r²SCAN predicts that Sc2AsPO8 (space group I-4m2) has a CBM effective mass of 0.90 m₀.